DFT results

With rev-vdW-DF2, we obtain for the band of the bend of OH bonded to Si (mixed with the Si-O stretch of OH bonded to Si; motion of the slab's own bonds; the 3rd highest in wavenumber of 3 such; one mode per cell) at the reacting site after the step O-H* + HfCp(NMe2)3 → O-Hf(C5H5)(NMe2)2* + HNMe2 on (101) surface of α-cristobalite SiO₂ with 4.9 Q³ silanols/nm² (1.6 nm² cell) (remark: such values missed their lab check in r2SCAN+rVV10; the product may have lower forms) a harm. freq. of 977 cm⁻¹.
Calculations on TiO2 in I41/amd (anatase structure, in tension along [110], other stresses relaxed) with r²SCAN (remark: past the first instability in r2SCAN) yield a volumetric strain at a tensile strain of 37.5% of 14.5 %, a volumetric strain at a tensile strain of 40% of 16.0 %, a volumetric strain at a tensile strain of 42.5% of 17.6 %, a volumetric strain at a tensile strain of 45% of 19.3 %, a volumetric strain at a tensile strain of 47.5% of 20.9 % and a volumetric strain at a tensile strain of 50% of 22.5 %.
With rev-vdW-DF2, we obtain for NiCp(NO) adsorbed on Al/Ni-terminated NiAl(110) precovered with 6.4 CH3 per nm² (0.94 nm² cell) a shortest Ni_ads–Ni_surf distance of 2.43 Å, a nearest surface Al distance from adsorbate Ni of 2.66 Å, a nearest surface Ni distance from adsorbate N of 1.85 Å, a nearest surface Al distance from adsorbate N of 1.91 Å, a nearest surface Al distance from adsorbate O of 1.89 Å and a nearest surface Ni distance from adsorbate O of 2.09 Å.
With HSE06 ΔSCF on r2SCAN geometries, we obtain for Hg_Ti in antiferrodistortive SrTiO₃ (charge -2, atom: Sr with 12 O at 2.59 to 3.02 Å, 3.3 Å from the defect) (remark: such values missed their lab check, which had only other elements) a change in strontium 3d binding energy from its perfect-crystal value of 0.27 eV.
Calculations on polar orthorhombic (Pca21) ZrO₂ with La on 12.5% of the cation sites and Mo on 6.25% of the cation sites (stress-free, one quasi-random Zr26La4Mo2O64 cell, uniform polarization reversal through the tetragonal structure) with PBEsol (remark: not checked against measurements; the tetragonal structure is distorted) yield an energy offset of the reversed-polarization state from the starting state, without dopant migration of -8.7 meV per formula unit and a spontaneous polarisation along c, taken as half the switched charge of 40.0 μC cm⁻².
With optB88-vdW//rev-vdW-DF2, we obtain for Pt(CH₂CHCH₂)(ad) + H(ad) → Pt(ad) + CH₃CHCH₂(ad) on Pt(111) (remark: the same calculation in rev-vdW-DF2 missed its lab check; the saddle is only one stage's, and another may be higher; DFT didn't follow the whole path) a ΔE‡ from the separately adsorbed reactants of 0.91 eV.
Calculations on a (111) superlattice of perovskite SrTiO3 and BaZrO3 (2 and 2 cation planes in turn, stress-free, space group P1, pseudocubic axes a ≤ b ≤ c, single domain at 0 K and fixed strain) with r2SCAN+rVV10 with PBEsol's Born charges and ε∞ (remark: this method missed its lab check; functionals disagree on how polar it is; the cell is polar, so this may be a frozen ferroelectric's response; omits the quantum motion that keeps real SrTiO3 non-polar) yield a Tr(ε_static)/3 of 338, an ε⊥(ω = 0) normal to the layers of 116, a total (electronic + ionic) dielectric constant along a of 331, a static dielectric constant along b of 334 and a c-axis static dielectric constant of 347.
With r²SCAN, we obtain for Nb_B in monoclinic Al₇BN₈ in Cm (an ordered alloy) a Bader charge on Nb for defect charge state q = +2 of 2.44 e, a Bader charge on Nb for defect charge state q = +1 of 2.12 e, a Bader charge on Nb for defect charge state q = 0 of 1.75 e and a Bader charge on Nb for defect charge state q = -1 of 1.35 e.
Calculations on cleavage through a sheet of interstitial H in the (100) plane of Ga2O3 in C2/m (β-gallia-type structure, axes b < c < a, β = 104°, 5.64 H per nm² or 1 per primitive cell of the plane, neutral cell, cut between atomic planes 1.83 Å apart, with O outermost on both sides) with r²SCAN yield an unrelaxed E_sep (opening δ = 2.2 Å) of 1.041 J m⁻² and an ideal work of separation (rigid, fully separated) of 1.182 J m⁻².
Calculations on H₂ adsorbed on Ru(101̄5) precovered with trimethylenemethane at 3.0 per nm² (1.35 nm² cell, tmm: trimethylenemethane) with rev-vdW-DF2 (remark: this method missed its lab check on clean surfaces; it may split as it lands; the search may have missed a lower arrangement of the layer) yield a coverage-induced change in adsorption energy from the clean surface (positive if weaker) of 0.28 eV.
Calculations on bulk diffusion of rhenium in bcc tungsten with PBEsol (remark: the same calculation in r2SCAN missed its lab check) yield a migration energy of the Re–vacancy pair on W sites of 1.76 eV.
With DD-r2SCAN, we obtain for Si_Hf in o-HfO₂ in Pca2₁ (net spin 1 μB at charge -1 and 0 μB at charge -2) a (1-/2-) thermodynamic transition level above the valence band edge of 5.67 eV and a (1-/2-) thermodynamic transition level below the conduction band edge of 1.21 eV.
Calculations on the aqueous cleavage of the Si-Si bond of Si(SiH3)F2-SiH3 (a cluster model of silicon) by water (6 further explicit waters, in pure water, associative path) with ωB97M-V/C-PCM//B3LYP-D4 (remark: this method missed its lab check; the change with temperature is unreliable) yield a log10 of the pseudo-first-order Eyring rate constant per bond in s⁻¹ at 80 °C in pure water of -0.3 and a log10 of the pseudo-first-order Eyring rate constant per bond in s⁻¹ at 160 °C in pure water of 0.4.
With HSE06-D3(BJ)//r2SCAN+rVV10 with a ωB97M-V cluster correction, we obtain for the etch step (*Si)2(*SiF)Si• + SF4(g) → (*Si)2(*SiF)SiF + SF3(g) (the dangling bond taking F from SF4) on Si(100)-2×1 with the dangling bond of every dimer atom saturated by one F (1.18 nm² cell) (remark: not checked against measurements) a ΔE_ads prior to reaction (< 0 when bound) of -0.11 eV and a relative energy of the adsorbed product state (separated reactants = 0) of -1.75 eV.
With rev-vdW-DF2//r2SCAN+rVV10, we obtain for the reaction O-H* + MgCp2 → O-Mg(C5H5)* + CpH (first ligand exchange) on (0001) surface of α-Al₂O₃, hydroxylated with 5.1 terminal and 5.1 bridging OH per nm² (1.37 nm² cell) (remark: not checked against measurements; other bonds change too) an E_rxn (non-interacting reactants to non-interacting products) of -0.98 eV, a relative energy of the adsorbed product state before desorption (separated reactants = 0) of -1.68 eV and an energy change on desorption of the product molecule (adsorbed → gas) of 0.69 eV.
With r²SCAN, we obtain for B on Ga's site next to a vacancy of Ga in wurtzite GaN in P63mc (charge -3, C1 symmetry, further mode above the host's phonon bands: the 2nd highest of 2 calculated, largest on an N with 3 Ga as neighbours) (remark: the defect has a further local mode, which wasn't calculated; further local modes may be missing) a harm. freq. of 792 cm⁻¹.